DFT results

crystal  space group  case  theory  remark  result
Cl adsorbed on Al/Ru-terminated RuAl(110)  -  Cl areal density 1.3 nm⁻², minimum-energy site  rev-vdW-DF2  -  largest displacement of a host atom 0.10 Å; strain energy of the host lattice 0.10 eV
monoclinic HfO₂  -  complex of a Si-on-Hf substitution and a Sn-on-Hf substitution, charge +1, spin 1/2, about C1 symmetry, nucleus: Sn with 6 O at 1.99 to 2.11 Å, part of the defect, 4.86 Å from the atom with the most spin  r²SCAN on HSE06 geometries  the isotropic part lacks core polarization  isotropic ¹¹⁹Sn hyperfine coupling a 0.59 MHz; axial ¹¹⁹Sn hyperfine coupling b (A∥ = a + 2b) -0.28 MHz
bare GaN(10-10)  -  ordered monolayer of the carboxylic acid C11H5F17O2 (R-COOH → RCOO* + H*, R = 1H,1H,2H,2H-perfluorodecyl, H* on a surface anion), 2.43 molecules per nm², 2 per cell  optB88-vdW on rev-vdW-DF2 geometries  this kind of calculation missed its lab check; such changes were mostly too negative  change in work function on coating (the step in the vacuum level, with no band bending) -0.05 eV
(10-10) surface of AlN with one NH₂ group bonded to each outermost aluminum and one hydrogen atom to each outermost nitrogen  -  band of the Al-N stretch of NH2 bonded to Al (mixed with the motion of the slab's own bonds; rock of NH2 bonded to Al; 4 modes per cell) at the reacting site before the step N-H* + Hf(NMe2)4 → N-Hf(NMe2)3* + HNMe2, slab model with a cell area of 0.9 nm²  r²SCAN+rVV10  not checked against measurements  infrared intensity (per cell, field normal to the surface) 46 km/mol
the reaction SiH3N(CH3)2* → SiH2N(CH3)2* + H* on Si-terminated CoSi2(111) precovered with 1.3 iPr-amd per nm²  -  1.49 nm² cell, iPr-amd: N,N'-diisopropylacetamidinate  harmonic transition-state theory on RPBE//rev-vdW-DF2  it may split as it lands; may be too fast, as any rise to the separated fragments isn't counted; the reactant is unbound in this method, so this means little  log10 of the forward rate constant in s⁻¹ (200 °C) 8.2; log10 of the forward rate constant in s⁻¹ (300 °C) 9.0; log10 of the forward rate constant in s⁻¹ (400 °C) 9.5
clean Ir(111)  -  ordered monolayer of the thiol C11H24OS (R-SH → RS* + ½ H2, R = 11-hydroxyundecyl), Γ = 5.24 molecules nm⁻², 1/cell  optB88-vdW on rev-vdW-DF2 geometries  not checked against measurements; noisy by about 0.05 eV  work function of the uncoated surface 5.77 eV
amorphous InGaZnO_x (In/Ga/Zn molar ratio 1/1/4)  -  Zn atom (bonded to 4 O; 3.24 Å from the defect) at interstitial H (charge -1; as H on metal; nearest metals In at 1.8 Å, In at 2.1 Å, Zn at 2.2 Å, Zn at 2.4 Å and Zn at 3.2 Å)  r2SCAN meta-GGA  such values missed their lab check; a learned potential made the glass; usually not the lowest form at this charge  quadrupole coupling C_Q of ⁶⁷Zn -17.2 MHz; field-gradient asymmetry η 0.35
Ru(0001)-(2×2) with 0.25 ML of O in hcp sites  -  C atom (bonded to 3 H and Pt; C-Pt 2.14 Å) of intact adsorbed Pt(MeCp)Me3, areal coverage of 0.99 per square nanometer  PBEsol ΔSCF on r²SCAN+rVV10 geometries  not checked against measurements; partly dissociated, with a bond stretched by over 18%  core-level C 1s binding-energy shift (relative to C bonded to 3 H and Pt in gaseous Pt(MeCp)Me3, after adding the adsorbate-free surface's work function) -0.64 eV
amorphous Ga2O3  -  O atom (bonded to 3 Ga; 3.10 Å from the defect) at an O vacancy holding one H (charge -1; as H on metal; the missing O was bonded to 3 Ga; nearest metals Ga at 1.7 Å, Ga at 1.7 Å, Ga at 2.0 Å, Ga at 3.3 Å and Ga at 3.3 Å)  LAK on r²SCAN geometries  such values missed their lab check; a learned potential made the glass; metals trap two of the electrons  quadrupole coupling C_Q of ¹⁷O 4.78 MHz
diamond-cubic Ge  -  complex of a substitutional Bi atom and a substitutional P atom, at the measured lattice, charge 0, atom: Ge with 1 P at 2.36 Å and 3 Ge at 2.45 to 2.47 Å, 2.4 Å from the defect  r²SCAN ΔSCF  such values missed their lab check; one k-point can split like atoms by about 0.3 eV  core-level Ge 2p binding-energy shift (relative to the perfect crystal) 0.12 eV; initial-state part of the Ge 2p shift (relative to the perfect crystal) 0.15 eV; final-state (screening) part of the Ge 2p shift (relative to the perfect crystal) -0.03 eV
diamond cubic Si  Fd-3m  Au on Si's site next to interstitial Li, net spin 3 μB at charge +1 and 2 μB at charge 0  r2SCAN meta-GGA  the spin is unsure; this method missed its lab check  transition level above valence band (+1/0) 0.09 eV; transition level below conduction band (+1/0) 0.68 eV
single In adatom on 4H-SiC(0001), with one H on each top Si atom  -  -  transition-state theory on r²SCAN+rVV10  this method missed its lab check on barriers; may depend on the cell and k-mesh; only a scale, as the barrier is under 3 kT  rate per path of hopping in the easiest direction (25 °C) 2.7e+11 s⁻¹; rate per path of hopping in the easiest direction (100 °C) 3.3e+11 s⁻¹; rate per path of hopping in the easiest direction (250 °C) 4.1e+11 s⁻¹; rate per path of hopping in the easiest direction (400 °C) 4.7e+11 s⁻¹
SiCl₄ coadsorbed with a pre-existing Cp adlayer (1.9 per nm²) on Co/Si-terminated CoSi(100)  -  periodic surface cell of 1.56 square nanometres  r²SCAN+rVV10//rev-vdW-DF2  the same calculation in rev-vdW-DF2 missed its lab check on clean surfaces; the slab's lower magnetic state isn't used; the clean surface's cell may differ in width  change in adsorption energy from the clean surface (positive if weaker) -0.04 eV
N migration toward the Si-terminated (10-12) face of NbSi₂ from below  -  N coverage 1.0 nm⁻², lowest-energy subsurface site (depth ≤ 2.15 Å) → lowest-energy adsorption site  rev-vdW-DF2 + harmonic transition-state theory  not checked against measurements  log10 of the rate constant in s⁻¹ (200 °C) 7.4; log10 of the rate constant in s⁻¹ (300 °C) 8.4; log10 of the rate constant in s⁻¹ (400 °C) 9.1
B3 AlP  -  Ru-on-Al substitution, +1 charge state, excluding phonon scattering by free carriers  r²SCAN + T-matrix and Boltzmann transport  this method missed its lab check on dopants that give free carriers; the defect's scattering is probably a little low  lattice thermal conductivity at 300 K (1e17 defects/cm³) 106 W/(m K); lattice thermal conductivity at 300 K (1e18 defects/cm³) 104 W/(m K); lattice thermal conductivity at 300 K (1e19 defects/cm³) 90.0 W/(m K); lattice thermal conductivity at 300 K (1e20 defects/cm³) 49.4 W/(m K); lattice thermal conductivity at 300 K (1e21 defects/cm³) 16.9 W/(m K)
monoclinic (P21/c) HfO2 with Se on 1.56% of the anion sites  -  stress-free, Hf32O63Se cell  r²SCAN+rVV10  not checked against measurements  mean optical permittivity 4.73
reaction HCl* → Cl* + H* on Ni-terminated δ-Ni2Si(100) (axes b < a < c) precovered with 3.8 SiCl per nm²  -  periodic surface cell of 1.05 square nanometres  RPBE//rev-vdW-DF2  -  activation barrier from the adsorbed reactant 0.22 eV; reverse activation barrier from the separately adsorbed products 0.80 eV
α-cristobalite SiO₂(101) slab bearing 4.9 single silanols (≡Si-OH) per square nanometer of surface  -  band of the Mo-O stretch of O bonded to Mo (one mode per cell) at the reacting site before the step O-MoOCl3* + H → O-MoOCl2* + HCl (earlier: MoOCl4 binds at O-H and loses Cl as HCl), slab model with a cell area of 1.6 nm²  rev-vdW-DF2  -  mean length of the stretching bonds 1.666 Å
a-HfO₂/a-Al₂O₃ stack  -  O atom (bonded to 3 Al at 1.76 to 1.89 Å; 2.3 Å from the defect's centre; 1.9 Å into the amorphous Al2O3 from the interface) at an O vacancy (charge 0; 0.1 Å into the amorphous Al2O3 from the interface) in a stack  r²SCAN ΔSCF on HSE06 geometries  atoms' shifts narrowly missed their lab check; one small model of the interface; a lower structure may be missing  core-level O 1s binding-energy shift (relative to the mean line inside the amorphous Al2O3 without the defect) -0.22 eV
amorphous InGaZnO_x (In/Ga/Zn molar ratio 2/3/1)  -  Ga atom (bonded to 5 O; 3.68 Å from the defect) at an O vacancy holding one H (charge -1; as H on metal; the missing O was bonded to 2 In, 1 Ga and 1 Zn; nearest metals In at 2.1 Å, Zn at 2.1 Å, Ga at 2.3 Å, In at 2.9 Å and Ga at 3.4 Å)  r2SCAN meta-GGA  such values missed their lab check; a learned potential made the glass; it may ionize in a larger cell; metals trap two of the electrons, and in HSE06 such forms are almost never as stable as charge +1  quadrupole coupling C_Q of ⁷¹Ga -21.0 MHz; field-gradient asymmetry η 0.77
amorphous In-Ga-Zn oxide (In:Ga:Zn = 3:2:1)  -  In atom (bonded to 4 O and 1 H; to 5 O without the defect; 1.87 Å from the defect) at interstitial H (charge -1; as H on metal; nearest metals In at 1.8 Å, In at 1.9 Å, In at 2.7 Å, In at 3.0 Å and Zn at 3.2 Å)  LAK on r²SCAN geometries  such values missed their lab check, which had only other elements; a learned potential made the glass; usually not the lowest form at this charge  quadrupole coupling C_Q of ¹¹⁵In 299 MHz
O interstitial near the m-HfO₂(001)/a-SiO₂ interface  -  distance to interface 1 = 5.5 Å, in a-SiO₂, CN(O) = 1 at q = +2, CN(Si) = 2 at q = -2  HSE06 hybrid DFT  one site in one model; its depth differs with its charge  net spin moment (charge state -2) 0.00 μB; length of the O atom's shortest bond, to Si (charge state -2) 1.618 Å; intrinsic atomic orbital (IAO) charge of the O atom (charge state -2) -0.93 e
the aqueous cleavage of the Si-O bond of Si(OSiH3)3-OSiH3 (a cluster model of SiO2) by H2F3⁻  -  3 further explicit waters, etchant at 1 mol/L, associative path  ωB97M-V/SMD//B3LYP-D4  this method missed its lab check  electronic energy of the product complex relative to the separated reactants -44.9 kJ/mol
Ni₂Al₃  P-3m1  Zr diffusion via vacancies, Al sublattice, paired with V_Al, rich limits at the elemental references or the onset of spontaneous vacancy formation, other compounds not considered  RPBE on r²SCAN geometries  the same calculation in r2SCAN missed its lab check; an upper bound; diffusion in real samples may be far faster  activation energy of diffusion with equilibrium vacancies (Ni-rich) 2.30 eV; activation energy of diffusion with equilibrium vacancies (Al-rich) 3.29 eV
reaction Al(Me-amd)Cl* → Al(Me-amd)* + Cl* on Al-terminated NiAl(100)  -  Me-amd: N,N'-dimethylacetamidinate  r²SCAN+rVV10//rev-vdW-DF2  the same calculation in rev-vdW-DF2 missed its lab check  activation barrier from the adsorbed reactant 0.93 eV
m-ZrO₂  -  Te-on-O substitution, charge +1, spin 1/2, on the O site with 3 Zr at a mean 2.09 Å, about C1 symmetry, nucleus: Zr with 6 O at 2.04 to 2.31 Å and 1 Te at 2.71 Å, 2.71 Å from the atom with the most spin  r²SCAN on HSE06 geometries  this charge is never the stable one  net spin on the atom (in its Voronoi cell) 0.128 electrons
amorphous In-Ga-O with In:Ga = 1:5  -  O atom (bonded to 4 Ga; 3.71 Å from the defect) at an O vacancy holding two H (charge 0; as two H on metals; the missing O was bonded to 3 Ga; nearest metals Ga at 2.0 Å, Ga at 2.1 Å, Ga at 2.5 Å, Ga at 3.4 Å and In at 3.5 Å)  HSE06 on r²SCAN geometries  such values missed their lab check; a learned potential made the glass  quadrupole coupling C_Q of ¹⁷O 3.10 MHz
anatase (TiO₂)  -  Ge-on-Ti substitution, spin magnetic moments of 1 and 0 μB in charge states +1 and 0, respectively  DD-r²SCAN  the host also self-traps holes; such values missed their lab check  vertical photoionization energy (hole release from charge +1) 2.34 eV
c-BN  -  Fe-on-B substitution, spin magnetic moments of 4 and 5 μB in charge states +1 and 0, respectively, metastable in charge state +1  HISS  a lower electronic state was found; such values missed their lab check  emission width at 0 K (electron capture at charge +1) 0.58 eV
Zn-doped GaAlAs₂ (P-4m2, 1.4×10²¹ cm⁻³, 12.5% of Ga sites substituted)  -  ordered alloy, neutral dopants in a periodic supercell, undoped r2SCAN lattice parameters, without SOC  TASK on r²SCAN geometries  not checked against measurements  Fermi level below the valence band edge (undoped host with as many holes in rigid bands) 0.296 eV; density of states at the Fermi level (undoped host with as many holes in rigid bands) 7.4e+21 per eV per cm³
O vacancy capturing one H in amorphous In-Nb-O (In:Nb = 5:1)  -  averaged over sites  HSE06 (relaxed in HSE06)  a learned potential made the glass; not checked against measurements; leaves out levels buried in the valence band, so may be too shallow; some of its traps are shallow in r2SCAN, and may ionise in a larger cell  filled Kohn-Sham defect level relative to the conduction band minimum (charge -1) -1.02 eV
InP  F-43m  ordered alloy with Bi on 1 of 8 P sites, neutral In8P7Bi cell of symmetry F-43m, in shear on (111) along [11-2], other stresses relaxed  RPBE  -  true shear stress (at 21% shear strain) 2.99 GPa; true shear stress (at 24.5% shear strain) 3.16 GPa; true shear stress (at 26.2% shear strain) 3.19 GPa; true shear stress (at 28% shear strain) 3.19 GPa; true shear stress (at 31.5% shear strain) 3.12 GPa; true shear stress (at 35% shear strain) 3.06 GPa